Relaxed structures from a DFT study of B on C's site at the C core of the 90° Shockley partial in SiC (F-43m)

They can include metastable forms and reference structures, such as a clean host or a free molecule. Learned potentials proposed many of the starting structures, and made any amorphous part.

The defect in the dipole's cell (BC287Si288, charge -1), relaxed in r2SCAN:
576
Lattice="15.0888 -15.1411 0.0158 16.9147 15.1411 -0.0209 0 0 12.3218" pbc="T T T"
Si 17.457 -12.284 0.011
C 12.055 -10.413 0.01
Si 13.837 -9.777 0.009
C 8.447 -7.88 0.017
C 13.824 -7.882 0.006
Si 15.608 -7.253 0.006
C 15.645 -5.363 0.005
C 20.928 -5.382 0.006
Si 22.701 -4.787 0.022
Si 6.6 -4.693 0.011
Si 17.433 -4.734 0.003
C 22.753 -2.902 0.024
C 27.845 -2.916 0.007
C 6.527 -2.8 0.006
C 12.195 -2.823 0
C 17.539 -2.847 0.001
Si 2.873 -2.195 0.009
Si 14.034 -2.197 0.003
C 2.615 -0.304 0.032
C 14.293 -0.317 0.004
Si 0.809 0.322 0.004
Si 6.049 0.364 0.017
C 16.278 2.204 -0.001
C 27.269 2.159 0.005
Si 18.085 2.835 0
Si 29.044 2.831 -0.007
Si 12.823 2.899 -0.001
C 18.163 4.702 0.014
C 23.551 4.683 0.028
C 12.863 4.763 0.006
Si 25.351 5.333 0.004
Si 14.632 5.382 -0.003
Si 19.945 5.358 0.005
C 9.337 7.242 -0.003
C 14.609 7.257 0.023
C 19.999 7.254 0.017
Si 11.104 7.85 0.02
Si 16.392 7.895 0.016
Si 21.764 7.887 0.013
C 11.081 9.714 0.047
C 16.352 9.8 0.013
C 21.737 9.793 -0.003
Si 12.831 10.352 0.005
Si 18.124 10.405 -0.013
C 18.03 12.303 -0.015
Si 14.471 12.908 -0.017
Si 10.912 0.501 0.138
Si 23.544 2.757 0.065
Si 24.524 -2.325 0.169
C 25.056 -0.5 0.606
Si 8.812 0.506 1.166
C 26.59 -0.493 1.316
C 9.411 -2.73 1.449
C 13.053 -12.933 1.546
Si 14.814 -12.295 1.55
C 14.738 -10.404 1.549
C 20.029 -10.366 1.531
Si 16.506 -9.771 1.547
C 11.133 -7.885 1.547
C 16.491 -7.884 1.545
C 21.774 -7.882 1.538
Si 12.931 -7.252 1.548
Si 18.262 -7.251 1.544
C 12.967 -5.351 1.547
C 18.293 -5.37 1.544
C 7.553 -5.295 1.548
Si 20.068 -4.754 1.545
Si 9.367 -4.659 1.508
Si 14.773 -4.729 1.546
C 20.151 -2.872 1.54
C 14.88 -2.837 1.548
Si 16.698 -2.204 1.54
Si 11.338 -2.15 1.527
C 22.172 -0.384 1.489
C 16.937 -0.322 1.527
Si 18.764 0.306 1.501
Si 30.173 0.312 1.511
C 3.259 2.231 1.534
C 13.646 2.219 1.54
C 18.966 2.185 1.534
C 8.446 2.319 1.466
Si 20.796 2.804 1.534
Si 4.981 2.905 1.517
Si 10.199 2.947 1.524
Si 15.427 2.852 1.538
C 15.495 4.736 1.541
C 20.851 4.706 1.544
C 26.246 4.668 1.539
C 10.216 4.795 1.539
Si 6.696 5.402 1.508
Si 11.988 5.382 1.544
Si 17.28 5.371 1.535
Si 13.739 7.872 1.55
Si 19.069 7.885 1.535
C 19.04 9.787 1.535
Si 15.46 10.403 1.539
Si 20.818 10.428 1.533
C 15.365 12.291 1.53
Si 17.107 12.93 1.522
C 16.886 14.825 1.519
Si 11.132 -9.802 1.552
Si 23.546 -7.294 1.55
Si 7.55 -7.23 1.562
C 23.542 -5.446 1.559
Si 25.293 -4.839 1.624
C 3.824 -2.812 1.555
Si 21.925 -2.273 1.553
Si 26.966 -2.33 1.554
Si 5.608 -2.144 1.567
C 5.335 -0.255 1.613
C 11.755 -0.299 1.59
Si 3.478 0.344 1.563
Si 13.5 0.33 1.558
Si 26.269 2.729 1.552
Si 22.655 5.329 1.568
C 11.977 7.244 1.563
C 17.289 7.259 1.569
C 22.681 7.253 1.554
C 13.71 9.752 1.552
C 25.263 -2.995 1.714
C 24.386 2.107 1.656
Si 23.92 0.232 1.869
C 9.09 -0.276 2.894
Si 8.599 -2.103 3.021
C 29.276 -0.331 3.012
Si 21.342 0.267 3.019
Si 27.402 0.266 2.963
Si 7.576 2.948 3.014
C 7.577 4.802 3.042
C 15.714 -12.924 3.089
Si 17.463 -12.286 3.093
C 12.052 -10.42 3.088
C 17.394 -10.401 3.087
Si 13.834 -9.781 3.087
Si 19.149 -9.76 3.081
C 8.449 -7.883 3.098
C 13.825 -7.886 3.086
C 19.131 -7.888 3.083
Si 15.609 -7.255 3.085
Si 20.895 -7.275 3.08
Si 10.239 -7.23 3.085
C 15.647 -5.366 3.084
C 20.904 -5.418 3.085
C 10.259 -5.301 3.071
Si 22.67 -4.846 3.092
Si 12.081 -4.702 3.087
Si 17.433 -4.735 3.083
Si 6.651 -4.638 3.093
C 22.676 -3.02 3.089
C 27.846 -2.901 3.103
C 12.165 -2.805 3.096
C 17.536 -2.85 3.081
C 6.646 -2.668 3.091
Si 2.865 -2.2 3.088
Si 14.025 -2.189 3.09
Si 19.328 -2.226 3.078
C 2.622 -0.306 3.087
C 14.296 -0.308 3.112
C 19.549 -0.342 3.058
Si 0.821 0.323 3.07
Si 10.863 0.348 3.091
Si 16.106 0.325 3.085
C 11.013 2.237 3.06
C 16.286 2.21 3.077
C 21.662 2.153 3.097
C 27.244 2.165 3.064
C 5.82 2.352 3.069
Si 18.09 2.84 3.073
Si 29.033 2.82 3.06
Si 12.79 2.856 3.075
C 12.845 4.735 3.083
C 18.161 4.731 3.079
C 23.55 4.681 3.129
Si 25.353 5.329 3.087
Si 9.341 5.4 3.074
Si 14.621 5.365 3.08
Si 19.957 5.357 3.081
C 14.624 7.246 3.087
C 9.332 7.253 3.084
C 19.981 7.263 3.081
Si 11.102 7.847 3.104
Si 16.398 7.879 3.085
Si 21.772 7.903 3.084
C 11.088 9.7 3.13
C 16.356 9.772 3.079
C 21.763 9.829 3.075
Si 12.826 10.358 3.094
Si 18.122 10.402 3.071
C 18.024 12.297 3.064
Si 14.463 12.921 3.057
Si 6.011 0.501 3.215
Si 23.534 2.757 3.185
Si 24.358 -2.348 3.266
C 23.846 -0.515 3.731
Si 8.104 0.511 4.251
C 22.306 -0.504 4.405
C 26.733 -0.379 4.548
C 8.436 2.321 4.549
C 13.039 -12.935 4.622
Si 14.808 -12.299 4.628
C 14.735 -10.408 4.629
C 20.027 -10.363 4.63
Si 11.151 -9.78 4.629
Si 16.503 -9.773 4.627
C 11.144 -7.872 4.623
C 16.489 -7.887 4.626
C 21.774 -7.88 4.621
Si 18.259 -7.255 4.623
Si 23.543 -7.284 4.638
Si 7.545 -7.232 4.637
Si 12.937 -7.247 4.625
C 12.973 -5.351 4.622
C 18.288 -5.377 4.624
C 23.542 -5.429 4.645
C 7.551 -5.3 4.633
Si 20.062 -4.769 4.623
Si 9.364 -4.663 4.623
Si 14.776 -4.728 4.624
C 20.137 -2.897 4.621
C 3.806 -2.831 4.623
C 14.886 -2.841 4.624
C 9.402 -2.734 4.619
Si 21.908 -2.33 4.612
Si 26.959 -2.272 4.632
Si 16.7 -2.204 4.621
Si 5.573 -2.146 4.628
C 16.94 -0.321 4.621
Si 3.416 0.334 4.646
Si 13.437 0.342 4.647
Si 18.744 0.313 4.603
Si 30.152 0.311 4.57
C 3.252 2.23 4.622
C 13.635 2.221 4.621
C 18.951 2.2 4.617
Si 15.425 2.848 4.617
Si 20.777 2.818 4.621
Si 26.34 2.808 4.637
Si 4.977 2.91 4.62
Si 10.193 2.902 4.598
C 15.493 4.734 4.621
C 20.843 4.717 4.627
C 26.282 4.712 4.622
C 10.213 4.767 4.609
Si 22.648 5.34 4.649
Si 6.697 5.4 4.594
Si 11.984 5.371 4.626
Si 17.278 5.365 4.619
C 11.982 7.236 4.638
C 17.288 7.255 4.62
C 22.669 7.258 4.63
Si 13.746 7.866 4.627
Si 19.069 7.882 4.62
C 13.713 9.743 4.628
C 19.036 9.779 4.613
Si 15.462 10.396 4.615
Si 20.813 10.419 4.614
C 15.367 12.289 4.602
Si 17.108 12.93 4.602
C 16.887 14.826 4.584
Si 25.3 -4.826 4.683
C 25.276 -2.974 4.739
Si 11.295 -2.152 4.651
C 5.161 -0.282 4.682
C 11.574 -0.269 4.694
C 24.56 2.141 4.741
Si 24.989 0.258 4.953
C 7.824 -0.283 5.961
Si 21.515 0.258 6.048
Si 8.319 -2.137 6.093
C 19.637 -0.345 6.1
C 29.359 -0.335 6.125
Si 27.567 0.265 6.081
C 21.693 2.154 6.137
C 5.872 2.257 6.144
Si 7.586 2.934 6.102
C 7.576 4.79 6.128
Si 9.343 5.387 6.147
C 18.029 12.299 6.146
Si 14.469 12.911 6.142
C 15.708 -12.925 6.17
Si 17.457 -12.285 6.172
C 12.055 -10.413 6.171
C 17.394 -10.396 6.168
Si 13.837 -9.777 6.17
Si 19.147 -9.743 6.163
C 8.449 -7.88 6.176
C 13.825 -7.882 6.168
C 19.136 -7.869 6.164
Si 15.609 -7.253 6.167
Si 20.905 -7.255 6.162
Si 10.244 -7.239 6.163
C 15.646 -5.363 6.166
C 20.927 -5.383 6.167
C 10.274 -5.327 6.15
Si 22.701 -4.787 6.184
Si 6.599 -4.695 6.172
Si 12.091 -4.714 6.162
Si 17.433 -4.734 6.164
C 22.753 -2.902 6.185
C 27.843 -2.915 6.167
C 6.525 -2.803 6.166
C 12.195 -2.823 6.161
C 17.54 -2.847 6.161
Si 2.872 -2.197 6.173
Si 14.034 -2.196 6.163
Si 19.339 -2.224 6.152
C 2.614 -0.307 6.193
C 14.294 -0.314 6.164
Si 0.809 0.322 6.165
Si 16.094 0.324 6.152
Si 6.048 0.361 6.178
C 16.278 2.21 6.159
C 27.269 2.16 6.166
C 11.07 2.346 6.153
Si 18.083 2.841 6.156
Si 23.545 2.756 6.225
Si 29.044 2.831 6.155
Si 12.824 2.9 6.161
C 18.156 4.729 6.16
C 23.553 4.681 6.189
C 12.866 4.764 6.166
Si 25.353 5.332 6.165
Si 14.632 5.379 6.166
Si 19.951 5.354 6.166
C 9.334 7.242 6.156
C 14.632 7.256 6.164
C 19.97 7.252 6.161
Si 11.099 7.851 6.178
Si 16.403 7.885 6.156
Si 21.756 7.885 6.168
C 11.078 9.715 6.207
C 16.36 9.777 6.154
C 21.732 9.79 6.157
Si 12.827 10.355 6.166
Si 18.125 10.405 6.156
Si 24.524 -2.324 6.331
Si 10.913 0.502 6.299
C 25.056 -0.5 6.767
Si 8.812 0.505 7.327
C 26.59 -0.493 7.477
C 9.411 -2.731 7.61
C 8.446 2.319 7.626
C 13.053 -12.933 7.707
Si 14.814 -12.295 7.711
C 14.738 -10.404 7.71
C 20.029 -10.366 7.691
Si 11.132 -9.802 7.713
Si 16.506 -9.77 7.708
C 11.133 -7.885 7.708
C 16.491 -7.884 7.706
C 21.774 -7.882 7.699
Si 12.931 -7.252 7.709
Si 18.262 -7.25 7.705
Si 23.546 -7.294 7.711
Si 7.549 -7.231 7.717
C 12.967 -5.351 7.708
C 18.293 -5.37 7.705
C 23.542 -5.446 7.72
C 7.553 -5.295 7.707
Si 20.068 -4.755 7.707
Si 9.368 -4.66 7.669
Si 14.773 -4.729 7.707
C 20.151 -2.872 7.701
C 3.824 -2.812 7.716
C 14.88 -2.837 7.708
Si 21.925 -2.273 7.715
Si 26.966 -2.33 7.716
Si 16.698 -2.204 7.7
Si 5.608 -2.144 7.729
Si 11.338 -2.15 7.687
C 22.172 -0.384 7.65
C 16.937 -0.322 7.686
Si 3.478 0.344 7.724
Si 13.5 0.33 7.72
Si 18.765 0.306 7.656
Si 30.173 0.312 7.672
C 3.259 2.231 7.694
C 13.646 2.219 7.702
C 18.965 2.186 7.684
Si 26.269 2.728 7.713
Si 20.796 2.804 7.693
Si 4.981 2.904 7.677
Si 10.198 2.947 7.686
Si 15.427 2.852 7.704
C 15.496 4.736 7.704
C 20.851 4.707 7.702
C 26.246 4.668 7.7
C 10.216 4.795 7.698
Si 22.655 5.33 7.727
Si 6.696 5.402 7.668
Si 11.988 5.382 7.706
Si 17.28 5.37 7.707
C 11.976 7.244 7.711
C 17.289 7.259 7.673
C 22.681 7.253 7.705
Si 13.738 7.871 7.705
Si 19.069 7.885 7.706
C 13.71 9.752 7.706
C 19.04 9.787 7.697
Si 15.46 10.403 7.694
Si 20.818 10.428 7.698
C 15.365 12.291 7.679
Si 17.107 12.93 7.685
C 16.886 14.825 7.679
Si 25.293 -4.839 7.786
C 5.335 -0.255 7.774
C 11.755 -0.299 7.75
C 24.386 2.107 7.817
C 25.263 -2.995 7.876
Si 23.92 0.232 8.031
C 9.09 -0.276 9.054
Si 27.402 0.265 9.124
C 15.714 -12.924 9.25
C 12.051 -10.42 9.25
C 17.395 -10.401 9.248
Si 13.834 -9.781 9.248
Si 19.149 -9.76 9.242
C 13.824 -7.886 9.247
C 19.131 -7.888 9.244
Si 15.608 -7.255 9.246
Si 20.895 -7.274 9.241
Si 10.238 -7.23 9.245
C 15.646 -5.366 9.245
C 20.904 -5.417 9.246
C 10.258 -5.301 9.232
Si 12.081 -4.703 9.248
Si 17.432 -4.735 9.244
C 17.536 -2.849 9.241
Si 19.327 -2.225 9.238
Si 8.599 -2.103 9.182
C 2.623 -0.303 9.248
C 19.548 -0.34 9.217
C 29.277 -0.333 9.172
Si 0.821 0.324 9.231
Si 16.105 0.323 9.246
Si 21.341 0.269 9.18
C 11.011 2.236 9.22
C 16.285 2.204 9.238
C 27.244 2.165 9.226
C 5.821 2.354 9.229
Si 18.092 2.834 9.228
Si 29.033 2.82 9.221
Si 7.577 2.948 9.175
Si 12.789 2.855 9.238
C 12.842 4.733 9.243
C 18.169 4.704 9.226
C 7.578 4.802 9.203
Si 25.352 5.329 9.248
Si 9.342 5.4 9.235
Si 14.621 5.366 9.248
Si 19.952 5.362 9.242
C 14.601 7.246 9.229
C 9.335 7.253 9.243
C 20.01 7.266 9.226
Si 16.387 7.889 9.225
Si 21.779 7.904 9.239
C 16.349 9.796 9.22
C 21.769 9.833 9.236
Si 18.121 10.403 9.24
C 18.026 12.301 9.225
Si 14.466 12.917 9.217
Si 17.464 -12.285 9.253
C 8.446 -7.882 9.257
Si 22.671 -4.846 9.253
Si 6.652 -4.636 9.254
C 22.677 -3.02 9.251
C 27.848 -2.903 9.263
C 12.165 -2.805 9.257
C 6.649 -2.665 9.252
Si 2.866 -2.197 9.251
Si 14.025 -2.191 9.251
C 14.296 -0.311 9.272
Si 10.863 0.347 9.253
C 21.66 2.155 9.257
Si 23.532 2.758 9.346
C 23.548 4.682 9.289
Si 11.107 7.846 9.263
C 11.09 9.699 9.29
Si 12.831 10.355 9.256
Si 24.358 -2.349 9.428
Si 6.012 0.503 9.376
C 23.846 -0.515 9.892
Si 8.105 0.512 10.411
C 22.305 -0.504 10.566
C 26.734 -0.38 10.709
Si 30.152 0.31 10.731
C 8.435 2.322 10.71
C 16.888 14.828 10.745
C 13.038 -12.936 10.783
Si 14.808 -12.3 10.789
C 14.734 -10.408 10.79
C 20.028 -10.362 10.791
Si 11.149 -9.78 10.79
Si 16.503 -9.773 10.788
C 11.142 -7.872 10.784
C 16.488 -7.887 10.787
C 21.777 -7.88 10.782
Si 18.259 -7.255 10.784
Si 23.547 -7.284 10.799
Si 7.545 -7.232 10.798
Si 12.936 -7.247 10.786
C 12.973 -5.351 10.783
C 18.288 -5.376 10.785
C 23.544 -5.429 10.806
C 7.552 -5.299 10.794
Si 20.062 -4.768 10.784
Si 25.303 -4.828 10.844
Si 9.364 -4.663 10.784
Si 14.776 -4.729 10.785
C 20.136 -2.895 10.782
C 3.815 -2.82 10.784
C 14.886 -2.842 10.785
C 9.402 -2.734 10.78
Si 21.907 -2.329 10.773
Si 26.961 -2.274 10.793
Si 11.294 -2.154 10.812
Si 16.699 -2.204 10.782
Si 5.577 -2.139 10.789
C 5.164 -0.276 10.843
C 16.94 -0.323 10.782
Si 3.417 0.336 10.807
Si 13.433 0.337 10.809
Si 18.744 0.313 10.764
C 3.253 2.232 10.783
C 13.628 2.21 10.782
C 18.951 2.196 10.778
Si 15.416 2.839 10.778
Si 20.773 2.821 10.782
Si 26.339 2.808 10.798
Si 4.977 2.91 10.781
Si 10.193 2.902 10.759
C 15.476 4.705 10.782
C 20.84 4.72 10.788
C 26.281 4.713 10.783
C 10.212 4.767 10.77
Si 17.275 5.342 10.78
Si 22.644 5.343 10.81
Si 6.698 5.401 10.755
Si 11.984 5.371 10.787
C 11.982 7.236 10.799
B 17.292 7.254 10.78
C 22.672 7.26 10.791
Si 13.753 7.862 10.788
Si 19.093 7.892 10.781
C 13.716 9.742 10.788
C 19.058 9.806 10.774
Si 15.468 10.393 10.777
Si 20.818 10.431 10.774
C 15.367 12.291 10.763
Si 17.109 12.931 10.763
C 25.278 -2.975 10.9
C 11.572 -0.272 10.856
C 24.559 2.141 10.902
Si 24.989 0.259 11.114
C 7.824 -0.282 12.121
Si 21.514 0.26 12.21
Si 27.567 0.264 12.242
C 15.708 -12.924 12.331
C 17.394 -10.396 12.329
Si 19.147 -9.742 12.324
C 19.136 -7.869 12.325
Si 20.906 -7.255 12.323
Si 10.242 -7.239 12.325
C 10.273 -5.327 12.312
Si 12.09 -4.714 12.323
Si 19.338 -2.222 12.314
Si 8.319 -2.136 12.254
C 19.635 -0.343 12.264
C 29.36 -0.336 12.287
Si 16.094 0.322 12.314
C 21.692 2.156 12.298
C 5.872 2.259 12.306
C 11.068 2.345 12.315
Si 7.586 2.935 12.263
C 7.577 4.791 12.289
Si 9.344 5.387 12.309
